Computed values

Q: What does MACE-MPA-0 (machine-learned potential) give for monoclinic Zn$_2$GeSiN$_4$ [Pc, #7]?
A: The arithmetic mean of the Voigt and Reuss shear moduli is 100.8 GPa, the Hill Young's modulus E$_H$ is 254.9 GPa and the isotropic Poisson ratio (VRH) is 0.264.

Task: estimate the MACE-MPA-0+D3(BJ) (machine-learned potential) result for In3AlGa2Se6 [Cm] (remark: doubtful: it relaxed to a cell whose proportions differ from the given one's by over 8%).
Answer: arithmetic mean of the Voigt and Reuss shear moduli 12.14 GPa, Hill Young's modulus E$_H$ 30.94 GPa, frequency of the highest optical mode at Γ in the computed cell 311.1 cm^-1, mixing enthalpy with respect to Cm InGaSe$_2$ and Cm InAlSe$_2$ -4.252 meV per atom and isotropic Poisson ratio (VRH) 0.274